Formula, Symmetry, Theory, Remark, Result
Hf3N4, R-3m, PBEsol, -, "lowest zone-centre optic mode frequency (negative when imaginary) 65.07 cm^-1; directionally averaged lattice thermal conductivity κL at 300 K 8.494 W/(m K); phonon thermal conductivity perpendicular to the c-axis at 300 K 9.473 W/(m K); κph ∥ c at 300 K 6.535 W/(m K); mean phonon thermal conductivity κph at 300 K, excluding phonon-isotope scattering 8.526 W/(m K)"
Ti2Bi5O12, C2/m, BEEF-vdW, -, formation energy -1.82 eV atom⁻¹
triclinic P₃PbSbSn₂Zn, #1, HSE06, -, cell volume per atom 27.4 Å^3/atom
LaAu2ZnGe2, P-3m1, PBEsol, without LO-TO splitting, top zone-centre optical mode 188 cm^-1